Calculated properties

formula  symmetry  theory  result  measured
aluminium antimonide  P-3m1, trigonal  GGA-PBE  E_f -0.1 eV per atom  AlSb (zincblende, F-43m): formation enthalpy -50.2 kJ/mol (300 K)
RbOsCl6  C2/c  r²SCAN+rVV10  volume 26 Å^3/atom  -
NaVH4  P4/nmm  r²SCAN  E_f -0.1 eV per atom  -
Na2OsTaO6  C2/m, monoclinic  r²SCAN  mass density 7.44 g cm⁻³; cohesive energy per atom 5.69 eV per atom; electronic density of states at the Fermi level N(E_F) 0.06 per eV per atom  -